formula & symmetry & functional & result \\
\hline
Ca3AgGa3Ge2 & P-62m & DFT (r2SCAN) & reflectance at 450 nm 56 %; reflectance at 550 nm 64 %; reflectance at 633 nm 58 %; reflectance at 650 nm 56 % \\
NH4BePO4 & Pna21 & DFT (r2SCAN) & elastic modulus c$_{11}$ 93.6 GPa; elastic modulus c$_{12}$ 52.7 GPa; elastic modulus c$_{13}$ 54.9 GPa; elastic modulus c$_{22}$ 119 GPa; elastic modulus c$_{23}$ 27.6 GPa; elastic modulus c$_{33}$ 133 GPa \\
Zr4C2Bi & R-3m & DFT (r2SCAN) & colour parameter L* 73; color coordinate a* 6; CIELAB b* (+ yellow, − blue) 11; C* (CIELAB color) 12 \\
GdIrH$_{3}$ & Cmcm, No. 63 & DFT (r2SCAN) & atomic volume 10.4 Å³ per atom \\
BaIn4Sn2 & P42/mnm & DFT (r2SCAN) & Ba 5d projected DOS at the Fermi level (states/eV per Ba atom) 0.29; In 5s projected DOS at the Fermi level (states/eV per In atom) 0.12; In 5p projected DOS at the Fermi level (states/eV per In atom) 0.22; Sn 5s projected DOS at the Fermi level (states/eV per Sn atom) 0.081; Sn 5p projected DOS at the Fermi level (states/eV per Sn atom) 0.27 \\
Ba$_{3}$Ga$_{2}$NbO$_{9}$ & P$\bar{3}$m1, No. 164 & DFT (r2SCAN) & magnetic ordering (Curie) temperature 186 K; T$_{MF}$ 329 K; Weiss temperature θ$_{W}$ 329 K; spin-wave bandwidth 866 meV \\
Tl$_{2}$Ga$_{2}$Sb$_{2}$O$_{7}$ & P$\bar{3}$m1, No. 164 & DFT (r2SCAN) & mean Tl Bader volume 28.6 Å^3; mean Ga Bader volume 9.1 Å^3; mean Sb Bader volume 26.7 Å^3; mean O Bader volume 16.4 Å^3 \\
LaSc$_{4}$Mg$_{5}$ & P4/mmm, No. 123 & DFT (r2SCAN) & atomic volume 24.9 Å³ per atom \\